interstitial H in amorphous In-Ga-Zn oxide (In:Ga:Zn = 1:1:4) by HSE06 (relaxed in HSE06) (remark: a learned potential made the glass; not checked against measurements; the RPA puts such levels lower in energy; some of its traps are shallow in r2SCAN, and may ionise in a larger cell) -> standard deviation across samples of the thermodynamic (+1/-1) transition level, each charge state at its most stable site 0.28 eV
the reaction N(CH3)3* → CH3N(CH2)CH3* + H* on Al/Co-terminated CoAl(110) by harmonic transition-state theory on optB88-vdW//rev-vdW-DF2 (remark: the same calculation in rev-vdW-DF2 missed its lab check on barriers) -> log10 of the forward rate constant in s⁻¹ at 200 °C 6.5, log10 of the forward rate constant in s⁻¹ at 300 °C 7.5, log10 of the forward rate constant in s⁻¹ at 400 °C 8.2, log10 of the reverse rate coefficient in s⁻¹ per surface site at 300 °C, for unit coverages of the reacting species 4.3, log10 of the fraction of gas-phase collisions with the surface that lead to reaction at 300 °C -1.0
the gas-phase dissociation thd → (CH3)3CCCHC(O)C(CH3)3 + O, parent molecule: the neutral radical of the 2,2,6,6-tetramethyl-3,5-heptanedionato ligand by PBE0-D3(BJ)//ωB97X-D3(BJ) (remark: not checked against measurements) -> bond cleavage energy at 0 K 5.31 eV
an O vacancy near the interface of HfO2/SiO2 on Si(001), 0.1 Å into the amorphous HfO2 from interface 2, the first interface of SiO2 with HfO2, at a site bonded to 2 Hf + 1 Si, Fermi level at the VBM of Si, against O2 molecules by DFT-HSE06 (remark: one site in one model; a nearby site is lower; a lower state of another sort isn't counted; not converged with the cell's size; not checked against measurements) -> formation energy of the 0 charge state 5.51 eV
amorphous SiC:H dielectric whose H atomic fraction is 42% (represented by Si40C44H60), reaction Si-Si + HCl → Si-Cl + H-Si of one molecule with one Si-Si bond, at one 2.39 Å bond picked as typical, with the attacked Si bonded to 2 C and 2 Si, and the leaving Si to 1 H, 2 C and 1 Si at angles of 98°, 116° and 116° to the bond, with the molecule beside it, before it reacts by r²SCAN+rVV10 (remark: the glass is a bond-switching model) -> net charge on the attacked Si by Bader partitioning 1.58 e, leaving Si Bader charge 2.00 e, Bader charge of the chlorine from the molecule -0.38 e, net atomic charge of the transferred H from Bader analysis 0.33 e
indium gallium oxide (amorphous, 1 In per 1 Ga), O atom (neighbours Ga at 1.87 Å (which has 3 O), Ga at 1.94 Å (5 O), In at 2.27 Å (5 O); 3.38 Å from the defect) at an O vacancy (charge +1; the missing O was bonded to 1 In and 2 Ga; nearest metals Ga at 1.9 Å, Ga at 2.0 Å, In at 2.5 Å, In at 2.9 Å and Ga at 3.2 Å) by HSE06 on r²SCAN geometries (remark: a learned potential made the glass; it may ionize in a larger cell; this form is never the stable one in HSE06) -> s-projected atomic spin population (PAW sphere) 0.005 electrons, p-projected spin density integrated over the atomic PAW sphere 0.057 electrons
Rh(CH3NC(CH3)NCH2)(CO)2(ad) → Rh(CO)2(ad) + CH3NC(CH3)NCH2(ad) on RhAl(110) (Al/Rh termination) by RPBE//rev-vdW-DF2 (remark: this method puts whole depositions too far uphill) -> reaction energy relative to isolated adsorbed species, without coadsorbate interactions -0.69 eV
free-standing (101) slab of polar orthorhombic (Pca21) HfO2 with 8 cation layers, P ∥ c, 1 × (O → 2 F) per face, 36 Å² cell by LDA on r²SCAN+rVV10 geometries (remark: not checked against measurements) -> parent bulk phase energy with the monoclinic (P21/c) bulk set to zero 48.6 meV per cation
Li2Ta3N5 [C2/m], r2SCAN structure, axes b < c < a by HSE06 + Boltzmann transport with a constant mean free path (remark: the same calculation in r2SCAN missed its lab check; so anisotropic that a polycrystal's value can lie far from the mean) -> orientation-averaged normal Hall coefficient at 295 K (low field, negative for n-type conduction) -5.20 ×10⁻¹⁰ m³/C
second intermediate in the aqueous cleavage of the Si-O bond of SiF3-OSiH3 (a cluster model of SiO2) by HF with H3O⁺, 3 further explicit waters, etchant at 1 mol/L, its parts already together, associative path; at this point: adduct by B3LYP-D4/C-PCM -> interatomic distance r(Si-O) for the bond to the departing group 1.863 Å
low-density a-InGaZnO4 model with ρ = 5.24 g·cm⁻³, Zn atom (bonded to 4 O; 2.50 Å from the defect) at an O vacancy holding two H (charge +2; as one H on metal and a hydroxyl; the missing O was bonded to 2 Ga and 1 Zn; nearest metals Ga at 1.7 Å, Ga at 1.9 Å, In at 4.0 Å, Ga at 4.0 Å and Zn at 4.2 Å) by DFT-r2SCAN (remark: such values missed their lab check; a learned potential made the glass) -> ⁶⁷Zn quadrupole coupling constant (C_Q) 15.5 MHz, asymmetry parameter of the nuclear quadrupole interaction 0.32
the gas-phase reaction CH3NCCH2 → CH2CN + CH3 by a collision-limit estimate on PBE0-D3(BJ) with Lindemann falloff (remark: not checked against measurements) -> log₁₀ k_ub (s⁻¹), upper bound at T = 300 °C and p(N2) = 100 Pa -4.4
conversion of MoO2I2 and SiH3N(CH3)2 into MoO2(N(CH3)2)I and SiH3I by ligand exchange in the vapor phase by ωB97M-V//ωB97X-D3(BJ) (remark: not checked against measurements) -> activation enthalpy ΔH‡ at 298 K for the singlet pathway from isolated reactants 34.6 kJ mol⁻¹
Si(100)-(2×1) with one NH2 and one H coadsorbed on each dimer in a non-alternating arrangement along the row, Cl atom (bonded to Al; one of 3 alike) of intact adsorbed AlCl3, θ = 0.85 nm⁻² by r²SCAN on r²SCAN+rVV10 geometries -> net Bader charge of the chlorine atom in the ground state -0.81 e, QTAIM charge of Cl in the presence of the core hole, including the hole's charge 0.01 e, extra electrons in the adsorbate's Bader volumes with the core hole relative to the ground state (overestimate of charge transfer) 0.10, initial-state ΔBE(Cl 2p3/2) range across like atoms (max − min) 0.34 eV
isolated neutral Cu–Cs diatomic system, lowest electronic state found, head-on collision, vs. center-of-mass energy by scalar-relativistic PBE0 (remark: not checked against measurements) -> distance of closest approach at 1 eV 2.051 Å, distance of closest approach at 3 eV 1.885 Å, distance of closest approach at 10 eV 1.635 Å, distance of closest approach at 30 eV 1.381 Å, distance of closest approach at 100 eV 1.105 Å, distance of closest approach at 300 eV 0.876 Å
amorphous In-Ga-Zn oxide (In:Ga:Zn = 4:1:1), O atom (bonded to 2 In and 1 Ga at 1.90 to 2.07 Å), defect-free, quenched sample 3 by LAK on r²SCAN geometries (remark: such values missed their lab check; a learned potential made the glass) -> C_Q (e²qQ/h) of ¹⁷O 4.49 MHz
surface reaction SiHF3(a) → SiHF2(a) + F(a) on the Si termination of hexagonal MoSi2(10-11) by harmonic transition-state theory on r²SCAN+rVV10//rev-vdW-DF2 (remark: the same calculation in rev-vdW-DF2 missed its lab check on barriers) -> log10 of the forward rate constant in s⁻¹ at 200 °C 1.5, log10 of the forward rate constant in s⁻¹ at 300 °C 3.2, log10 of the forward rate constant in s⁻¹ at 400 °C 4.5, log10 of the fraction of gas-phase collisions with the surface that lead to reaction at 300 °C -9.8
the aqueous equilibrium [Sc(H2O)7]³⁺ + NH2OH ⇌ [Sc(NH2OH)(H2O)6]³⁺ + H2O, ligand, in any protonation state: hydroxylamine by r²SCAN-D4/SMD//B3LYP-D4 with no outer waters (remark: the same calculation in ωB97M-V/SMD missed its lab check; the method's mean absolute error on like measurements is 8.8 log units) -> log K for binding at 25 °C 5.8
diamond (carbon), niobium substitutional, charge +1, atom: C with 3 C at 1.53 Å and 1 Nb at 2.11 Å, 2.1 Å from the defect by HSE06 ΔSCF on r²SCAN geometries (remark: such values missed their lab check) -> C 1s XPS chemical shift relative to the defect-free host -0.89 eV
a-TiO2 slab with 4.1 surface OH per nm², reaction HfCl4 → HfCl3* + Cl*, simulation cell cross-section 1.46 nm² by optB88-vdW//r²SCAN+rVV10 (remark: not checked against measurements; one patch of a glass that a learned potential made; other bonds change too) -> reaction energy with the products still adsorbed, referenced to the separated reactants -1.56 eV
clean Ge(001)-(2×1) surface, reaction Sn (second layer) + Ge (top layer) → Sn (top layer) + Ge (second layer) (direct exchange between the top two layers; the two bonded atoms swap places directly, with no adatom or vacancy to help), periodic surface cell, 2.56 nm² by rev-vdW-DF2//r²SCAN+rVV10 (remark: not checked against measurements; a bare dimer is flat rather than buckled in some state; a structure isn't fully relaxed; its electronic state is in doubt) -> energy barrier 0.98 eV, reverse reaction barrier 1.20 eV, overall activation energy, largest rise from any state to a later one 1.01 eV
amorphous Ga2O3, O atom (bonded to 3 Ga; 2.65 Å from the defect) at interstitial H (charge -1; as H on metal; nearest metals Ga at 1.6 Å, Ga at 2.0 Å, Ga at 2.7 Å, Ga at 2.8 Å and Ga at 3.2 Å) by DFT-r2SCAN (remark: not checked against measurements; a learned potential made the glass; usually not the lowest form at this charge; without the cell's charged background, about 0.2 eV higher per unit of positive charge; with the core hole its sign may differ) -> O 1s binding energy shift without final-state effects, relative to the O average in the defect-free film 0.26 eV, initial-state O 1s core-level shift (CLS) from the same atom's binding energy in the pristine structure -0.15 eV
splitting of surface-bound Ta(NH3)Cl5 into surface-bound TaCl5 and NH3 on the nitrogen-terminated (10-11) face of the epsilon phase of TaN by rev-vdW-DF2 (remark: this method missed its lab check; the barrier may be far too high, as the path may not begin at the reactant's lowest pose; only an estimate, as no saddle converged) -> forward barrier E_a,fwd, referenced to the adsorbed reactant 0.49 eV
amorphous 5:1:3 indium-gallium-zinc oxide, O atom (bonded to 2 In and 2 Zn at 1.99 to 2.29 Å), undefected host, quenched structure no. 3 by HSE06 on r²SCAN geometries (remark: such values missed their lab check; a learned potential made the glass) -> C_Q (e²qQ/h) of ¹⁷O 2.35 MHz
RuSi(110) (CsCl type, Ru/Si-terminated): cyclo[C(CH2CH3)(SiCl2)CHCHCHCH]* → cyclo[C(CH2CH3)(SiCl)CHCHCHCH]* + Cl* by rev-vdW-DF2 (remark: not checked against measurements) -> reaction energy relative to isolated adsorbed species, without coadsorbate interactions 0.31 eV
the gas-phase ion-pair formation e⁻ + OsH2 → OsH⁺ + H⁻ + e⁻ by B2GP-PLYP-D3(BJ)//ωB97X-D3(BJ) (remark: not checked against measurements) -> thermochemical onset at 0 K 10.45 eV
SiF4 adsorbed on H-terminated 4H-SiC(0001), with one H on each top Si atom, associative (non-dissociative) adsorption at 1.02 nm⁻² by RPBE-D3//r²SCAN+rVV10 (remark: not checked against measurements) -> adsorption energy E_ads (negative = exothermic) -0.17 eV
gas-phase dissociation SbHMe → SbH + CH3 by B2GP-PLYP-D3(BJ)//ωB97X-D3(BJ) (remark: not checked against measurements) -> bond cleavage energy at 0 K 2.15 eV
reaction Ir(C2H4)2(Cp)* → Ir(C2H4)2* + (Cp)* on Ir(211) by rev-vdW-DF2 (remark: it probably has a faster way to split; DFT didn't follow the whole path) -> breaking Ir-C bond distance at the TS 2.19 Å, imaginary frequency of the transition state (magnitude, rigid slab) 108 cm-1, net adsorbate charge at the transition state from Bader analysis -0.21 e, ZPE correction to the forward barrier -0.08 eV
polar orthorhombic (Pca21) HfO2 with Sc on 18.8% of the cation sites and compensating vacancies on 4.69% of the O sites, stress-free, one quasi-random Hf26Sc6O61 cell, single domain, axis 1 the long one and 3 along the polarization as counted from fluorite by DFT-r2SCAN (remark: not checked against measurements; the polar phase is strongly distorted; a more distorted form of the stress-free polar phase is lower; functionals disagree widely) -> piezoelectric tensor element e33 0.28 C/m2
amorphous In-Ga-Zn oxide (In:Ga:Zn = 2:2:1), O atom (bonded to 2 In, 1 Ga and 1 Zn at 1.87 to 2.37 Å), defect-free, quenched sample 8 by r²SCAN with semicore states (remark: such values missed their lab check; a learned potential made the glass) -> C_Q (e²qQ/h) of ¹⁷O 1.43 MHz
cubic Al (aluminium) [Fm-3m], Hf replacing Al at the peak of the γ-surface path for a 1/6[11-2] displacement on (111) by PBEsol on r²SCAN geometries (remark: not checked against measurements) -> ΔE_seg (site adjacent to the fault plane, nearest position, negative = segregation favored) -0.111 eV